{"formula": "Cs(NO3)2", "sg": "C2/c", "xc": "DFT-r2SCAN", "theoretical density [g/cm3]": 2.80, "energy relative to competing phases [meV per atom]": 51, "energy of cohesion [eV atom⁻¹]": 3.64}
{"formula": "C₄H₄N₈", "sg": "No. 14", "xc": "DFT-r2SCAN", "theoretical density [g/cm3]": 1.62, "energy relative to competing phases [meV per atom]": 457, "energy of cohesion [eV atom⁻¹]": 4.55}
{"formula": "CuGe₂Sb₃", "sg": "No. 9", "xc": "DFT-r2SCAN", "theoretical density [g/cm3]": 5.73, "energy relative to competing phases [meV per atom]": 68, "energy of cohesion [eV atom⁻¹]": 3.15, "electronic DOS g(EF) [per eV per atom]": 0.07}
{"formula": "BeGeN₂", "sg": "No. 33", "xc": "r²SCAN+rVV10", "theoretical density [g/cm3]": 4.98, "energy relative to competing phases [meV per atom]": -172, "energy of cohesion [eV atom⁻¹]": 5.21}
{"formula": "Rb2AgVS4", "sg": "Fddd", "xc": "r²SCAN+rVV10", "theoretical density [g/cm3]": 3.46, "energy relative to competing phases [meV per atom]": -29, "energy of cohesion [eV atom⁻¹]": 3.88}
{"formula": "HgZrS₂", "sg": "No. 12", "xc": "HSE06+D3", "theoretical density [g/cm3]": 6.18, "energy relative to competing phases [meV per atom]": 54}
{"formula": "Ta₅Ge₃", "sg": "No. 193", "xc": "DFT-r2SCAN", "theoretical density [g/cm3]": 14.04, "energy relative to competing phases [meV per atom]": 100, "energy of cohesion [eV atom⁻¹]": 6.75, "electronic DOS g(EF) [per eV per atom]": 0.66}
{"formula": "Ba₂Mg₁₆Ga", "sg": "No. 160", "xc": "DFT-r2SCAN", "theoretical density [g/cm3]": 2.46, "energy relative to competing phases [meV per atom]": 28, "energy of cohesion [eV atom⁻¹]": 1.88, "electronic DOS g(EF) [per eV per atom]": 0.45}
{"formula": "Sr₇AgRu₈F₄₈", "sg": "No. 2", "xc": "DFT-r2SCAN", "theoretical density [g/cm3]": 4.93, "energy relative to competing phases [meV per atom]": 4, "energy of cohesion [eV atom⁻¹]": 4.43}
{"formula": "UMnZn₂", "sg": "No. 11", "xc": "DFT-r2SCAN", "theoretical density [g/cm3]": 10.84, "energy relative to competing phases [meV per atom]": 47, "energy of cohesion [eV atom⁻¹]": 3.00, "electronic DOS g(EF) [per eV per atom]": 0.53}
{"formula": "strontium nickelate", "sg": "No. 182", "xc": "r²SCAN+U", "theoretical density [g/cm3]": 4.70, "energy relative to competing phases [meV per atom]": 70}
{"formula": "silver copper sulfide", "sg": "No. 63", "observed": "density 6.194 g/cm³ (stromeyerite, X-ray density)", "xc": "DFT-r2SCAN", "theoretical density [g/cm3]": 6.14, "energy relative to competing phases [meV per atom]": 17, "energy of cohesion [eV atom⁻¹]": 3.42}
{"formula": "PrMoN₂", "sg": "No. 62", "xc": "DFT-r2SCAN", "theoretical density [g/cm3]": 8.13, "energy relative to competing phases [meV per atom]": 33, "electronic DOS g(EF) [per eV per atom]": 0.09}
{"formula": "strontium dialuminate", "sg": "No. 15", "observed": "SrAl4O7 (β, orthorhombic, Cmme): density 4.84 g/cm³ (single crystal, X-ray density, phase prepared at high pressure)", "xc": "DFT-r2SCAN", "theoretical density [g/cm3]": 3.25, "energy relative to competing phases [meV per atom]": 13, "energy of cohesion [eV atom⁻¹]": 6.32}
{"formula": "Zr2InC MAX phase", "sg": "P63/mmc", "observed": "density 7.1 g/cm³", "xc": "r²SCAN+rVV10", "theoretical density [g/cm3]": 7.04, "energy relative to competing phases [meV per atom]": -32, "energy of cohesion [eV atom⁻¹]": 6.43, "electronic DOS g(EF) [per eV per atom]": 0.26}
{"formula": "Pd8C", "sg": "Fm-3m", "xc": "DFT-r2SCAN", "theoretical density [g/cm3]": 11.20, "energy of cohesion [eV atom⁻¹]": 4.42, "electronic DOS g(EF) [per eV per atom]": 0.616}